Calculated properties

According to HSE06, Bi on Ge's site next to P on Ge's site in diamond-cubic Ge (space group Fd-3m) (net spin 0 μB at charge +2 and 1 μB at charge +1) (remark: one charge is never the lowest (negative U); the pair isn't bound at some charges; from an extrapolated curve; such barriers missed their lab check, and real ones can be far lower) has an activation barrier for capture of an electron at charge +2, Marcus model of 0.12 eV and a Marcus activation energy for hole capture by the defect in charge state +1 of 0.03 eV.
According to B2GP-PLYP-D3(BJ)//ωB97X-D3(BJ), the gas-phase DEA channel LaCl3(py) + e⁻ → LaCl3⁻ + py (py: pyridine) (remark: not checked against measurements) has a thermochemical threshold at 0 K of 0.05 eV.
According to r2SCAN, an ordered substitutional alloy with Ta occupying 1/16 of the Cu sites in copper (Cu) (space group Fm-3m) (neutral Cu15Ta cell of symmetry Im-3m, in tension along [110], other stresses relaxed) has a transverse strain perpendicular to the loading direction and to [001] at 1% tensile strain of 0.2 %, a transverse strain perpendicular to the loading direction and to [001] at 2.5% tensile strain of 0.5 %, a transverse strain perpendicular to the loading direction and to [001] at 5% tensile strain of 1.3 %, a transverse strain perpendicular to the loading direction and to [001] at 6.2% tensile strain of 1.8 % and a transverse strain perpendicular to the loading direction and to [001] at 7.5% tensile strain of 2.5 %.
According to harmonic transition-state theory on rev-vdW-DF2, CCHCHC(ads) → 2 CHC(ads) on Ir(100) (remark: this method missed its lab check on barriers) has a log10 of the forward rate constant in s⁻¹ at 200 °C of 0.1, a log10 of the forward rate constant in s⁻¹ at 300 °C of 2.4, a log10 of the forward rate constant in s⁻¹ at 400 °C of 4.0 and a log10(k_rev/s⁻¹) at 300 °C, per site at unit coverages of -1.2.
At the r²SCAN with HSE06 band edges level, the Ru interstitial (Ru(i)) in Ga3AlP4 (space group P-43m) (an ordered alloy, in the growth that favours it most, with chemical potentials relative to the elements of -0.7 eV for Ru) (remark: a lower state may be missing; an unsure finite-size correction; not checked against measurements) shows an E_form at the VBM (q = +3) of 2.69 eV.
According to harmonic transition-state theory on r²SCAN+rVV10//rev-vdW-DF2, the reaction W(CH3)6* → W(CH3)5* + CH3* on Si-terminated tetragonal WSi2(112) precovered with 3.2 N(CH3)2 per nm² (1.24 nm² cell) (remark: the same calculation in rev-vdW-DF2 missed its lab check on clean surfaces' barriers; may be too fast, as any rise to the separated fragments isn't counted) has a log10 of the forward rate constant in s⁻¹ at 200 °C of 8.9, a log10 of the forward rate constant in s⁻¹ at 300 °C of 9.6, a log10 of the forward rate constant in s⁻¹ at 400 °C of 10.0 and a log10 of the reactive uptake coefficient at 300 °C, excluding site blocking by the layer of -1.9.
At the r²SCAN on HSE06 geometries level, substitutional S adjacent to substitutional B (S(C)–B(C)) in diamond (carbon) (charge 0, spin 1/2, about Cs symmetry, nucleus: C with 3 C at 1.52 to 1.54 Å and 1 B at 1.55 Å, 2.53 Å from the atom with the most spin) shows a Voronoi spin population of the atom of 0.024 electrons.
According to r2SCAN, a Ga atom (neighbours O at 1.80, 1.86, 1.86 and 1.98 Å; nearest metal Ga at 2.99 Å; 2.76 Å from the defect) at an O vacancy (charge +2; the missing O was bonded to 2 Ga and 1 Zn; nearest metals Zn at 1.9 Å, Ga at 2.5 Å, Ga at 2.8 Å, Ga at 2.8 Å and Ga at 3.2 Å) in amorphous Ga-Zn oxide (Ga:Zn = 2:1) (remark: such values missed their lab check; a learned potential made the glass) has a NQCC C_Q for Ga-71 of 22.2 MHz and an asymmetry parameter of the nuclear quadrupole interaction of 0.76.
At the r2SCAN level, the H interstitial adjacent to a Ta-on-Zr substitution (H(i)–Ta(Zr)) in monoclinic zirconia (charge -1, C1 symmetry, local vibrational mode: the 2nd highest of 3) shows an ω_harm of 1266 1/cm and a wavenumber ν̃ in the harmonic approximation for ²H on the defect's H site of 921 1/cm.
At the PBE0-D3(BJ)//ωB97X-D3(BJ) level, an intermediate of the gas-phase ligand exchange Zr(N(CH3)2)4 + SiH2Cl2 → Zr(N(CH3)2)3Cl + SiH2ClN(CH3)2 (singlet, with both the old and the new bonds) (remark: not checked against measurements) shows a H_rel (298 K, separated reactants as zero) of -59.5 kJ/mol.
According to r²SCAN molecular dynamics, one impact of a neutral 5 eV H atom on GaN(0001) with an Cl to top-Ga ratio of 3:4 (incident along the normal, aimed at a point 0.1 Å from the highest Ga atom, on a line that passes 1.78 Å from Cl 1.8 Å above the top and 1.85 Å from Cl 1.8 Å above the top, slab at 0 K, depths below the host's highest atom, negative above it) (remark: one trajectory, not a mean) has a projectile KE after 0.3 fs of 5.03 eV, a projectile KE after 2.3 fs of 4.98 eV, a projectile KE after 4.4 fs of 4.74 eV, a projectile KE after 6.5 fs of 4.32 eV, a projectile KE after 8.7 fs of 4.64 eV and a projectile KE after 11.4 fs of 0.22 eV.
At the r2SCAN level, one additional F atom incorporated in an amorphous Mo2C matrix (in one cell, at the highest saddle of the easiest endless path, with nearby atoms Mo 2.04, Mo 2.06, Mo 2.24, Mo 2.36, Mo 2.49 Å away, without zero-point energy) (remark: not checked against measurements; a site's energy may be too low, if the glass itself settled; a most stable site has a host atom moved to another place, and a lower one may have been missed; an unconverged hop may be higher; for H in metallic glasses such barriers are mostly above the measured ones; a learned potential made the glass) shows a diffusion activation energy of 2.09 eV.